DFT results

Formula	Space group	System	Method	Remark	Theoretical energy gap [eV]
C2OZr4	C2/m	-	HISS	-	0.00
GeLaNNi	P4/nmm	-	HSE06	-	0.00
BaBiCdPSr(110) surface	Cmc21	13.3-Å-thick slab	LDA	-	0.45
K2BF6	Cm	(010) surface, 10.4 Å film	HSE06	doubtful: the gap is so narrow that the bands may be crossed or inverted	0.09
Al2B3P4As	R3m	(11-20) surface, 6.9 Å film	r²SCAN	-	1.05
vanadium dioxide	-	(110)-oriented slab, thickness: approx. 13 Å	r²SCAN	-	0.00
L12 NbRh3(311) surface	-	5.8-Å-thick slab	r2SCAN+rVV10	-	0.00
Fe2HfO6Pb(010) surface	Pmn21	11.1-Å-thick slab	HSE06	not the ground state	1.76
LaMnP2Ru	I-4m2	-	LDA	-	0.00
Mo2Nb3W3(100) surface	Immm	9.0-Å-thick slab	HSE06	-	0.00
AsBa2GaSn(010) surface	P21/m	9.2-Å-thick slab	WC	doubtful: the gap is so narrow that the bands may be crossed or inverted	0.03
Mo2AlC	R3m	(11-20) surface, 6.0 Å film	LDA	-	0.00